anatase-type ZrO₂ in I4₁/amd, tetragonal, +3% uniaxial strain along [001] by PET-OMat-S+D3(BJ) (machine-learned potential) -> energy relative to the unstrained cell 5.151 meV/atom, uniaxial stress, positive in tension 3.805 GPa
spinel CoRh₂O₄, -1.5% biaxial strain in the (001) plane by PBE -> volume 11.1 Å³ per atom
Cu₂TlGaS₄ in I4̄, tetragonal by SevenNet-l3i5 (machine-learned potential) -> elastic constant C44 29.11 GPa
InBiS₂ in P6̄m2, hexagonal by PBE -> density of states within about 0.2 eV of the Fermi level 0.210 states/eV per atom, mean Fermi velocity 4.062 10⁵ m/s
Pb₂TiNbO₆ in P4/mmm, tetragonal, at 5 GPa by rev-vdW-DF2 -> volume 12.8 Å³ per atom
InSb-I by PBE -> bulk modulus 37 GPa [lab value: bulk modulus = 47.4 GPa (zincblende)]
TiNbCo4Al2 in P4/mmm by PBEsol (remark: doubtful: it includes the strain energy of another functional's geometry) -> energy of formation -0.53 eV per atom
Ca2VTaO6 in P21/m by r2SCAN -> largest spin moment on one atom 1.770 μB
Co₃Ge₂ in P6̄m2, hexagonal, +0.75% uniaxial strain along [0001] by LDA -> density of states within about 0.2 eV of the Fermi level 1.066 states/eV per atom, spin polarisation near the Fermi level -33.06 %, largest spin moment on one atom 0.588 μB
Sc₃InO₆ in R3, rhombohedral, -2.4% uniaxial strain along [0001] by MACE-MPA-0 (machine-learned potential) -> volume 12.2 Å³ per atom
ZnGeAs₂ in P4̄m2, tetragonal by PET-MAD-S 1.6 (machine-learned potential) -> energy relative to the I-42d structure 18.13 meV/atom
MgSiN₂ in R3̄m, rhombohedral by RPBE (remark: doubtful: it includes the strain energy of another functional's geometry) -> energy relative to the Pna21 structure 309.7 meV/atom
C in Fd3̄m, cubic by optB88-vdW (remark: without LO-TO splitting) -> top optical phonon 1286 cm⁻¹ [lab value: highest zone-centre phonon = 1332 cm⁻¹ (diamond, single crystal, Raman)]
Sc6BN7 in C2/m by SevenNet-0 (machine-learned potential) -> lowest optical phonon at the zone centre (negative if imaginary) -923.3 cm⁻¹
wurtzite AlSb in P63mc by PBE -> bulk modulus 50 GPa [lab value: AlSb (zincblende, F-43m): bulk modulus = 58 GPa]
colquiriite-type LiCaCrF₆, +6.75% shear strain between [1-100] and [0001] by HSE06 -> largest spin moment on one atom 2.876 μB
YIn₂Al₂N₅ in Cm, monoclinic, -1% uniaxial strain along [010] by PBE -> longest distance from Al to its first shell of neighbours 1.979 Å, mean transverse strain 0.290 %
Ag₄PdCoSn₂ in Pm, monoclinic by SevenNet-l3i5 (machine-learned potential) -> energy of formation -0.02 eV per atom
MoReS₄ in P3̄m1, trigonal, at 4 GPa by LDA -> density of states within about 0.4 eV of the Fermi level 0.425 states/eV per atom
CoMg2 in P-3m1 by EAM (force field) -> lowest optical phonon at the zone centre (negative if imaginary) 102.7 cm⁻¹
wurtzite GaSb in P63mc, -1.2% uniaxial strain along [11-20] by SevenNet-l3i5 (machine-learned potential) -> energy relative to the unstrained cell 0.595 meV/atom, uniaxial stress, positive in tension -0.528 GPa
YAgOS in I4̄m2, tetragonal, at 2 GPa by PET-MAD-S 1.6 (machine-learned potential) -> lowest optical phonon at the zone centre (negative if imaginary) -239.7 cm⁻¹
K6NbPSe8 in R3 by PET-MAD-S 1.6 (machine-learned potential) -> energy of formation -1.19 eV per atom
Na₂LiS₃ in Amm2, orthorhombic, -1% biaxial strain in the (001) plane by HSE06 -> calculated band gap 1.60 eV
Ba₂NbSnO₆ in P4/mmm, tetragonal, -1.5% biaxial strain in the (001) plane by PET-MAD-S 1.6 (machine-learned potential) -> energy relative to the unstrained cell 6.562 meV/atom, mean in-plane stress, positive in tension -5.164 GPa
Ti3InN4 in Pm-3m by PBE -> volume 10.5 Å³ per atom
bcc Fe by PBE -> density of states within about 0.2 eV of the Fermi level 0.966 states/eV per atom, mean Fermi velocity 3.995 10⁵ m/s, spin polarisation near the Fermi level 46.25 %, shear modulus (Hill average) 83.95 GPa, Young's modulus (Hill average) 220.5 GPa, elastic constant C11 286.2 GPa [lab value: shear modulus = 83 GPa (298 K), Young's modulus = 197 GPa (298 K), C11 = 241 GPa (α, 298 K)]
SnGeBi₄Te₈, 2D sheet, +2% uniaxial strain in its plane, at right angles to a shortest lattice vector by SCAN (remark: doubtful: the k-points may have missed a band edge, or a crossing of bands) -> ionization potential 5.23 eV
PaIr3 in Pm-3m, -1.2% biaxial strain in the (001) plane by PBEsol (remark: without LO-TO splitting) -> top optical phonon 181 cm⁻¹
AgLaO₂ in R3̄m, rhombohedral by LDA -> lowest optical phonon at the zone centre (negative if imaginary) 40.59 cm⁻¹, mean electronic relative permittivity 6.019, long-wavelength refractive index (mean over directions) 2.454, birefringence (extraordinary less ordinary index) -0.144
Co₂PtNi in Pmmm, orthorhombic by LDA -> net moment 1.07 μB per atom
ZrTiGe₂ in P4/mmm, tetragonal by vdW-DF-cx -> volume 18.9 Å³ per atom